1. NiPdGeSi (Pm), biaxially strained by +1% in the (100) plane: PBEsol lattice constant a 5.400 Å, lattice constant b 3.487 Å, lattice constant c 5.975 Å, density 7.848 g/cm³, mean distance to the nearest neighbour 2.378 Å, shortest distance from Ni to its first shell of neighbours 2.391 Å
2. LiMnSeTe (Cm), -3% uniaxial strain along [100]: PBEsol lattice constant a 7.531 Å, lattice constant b 3.334 Å, lattice constant c 8.168 Å, density 4.665 g/cm³, mean distance to the nearest neighbour 2.500 Å, shortest distance from Se to its first shell of neighbours 2.430 Å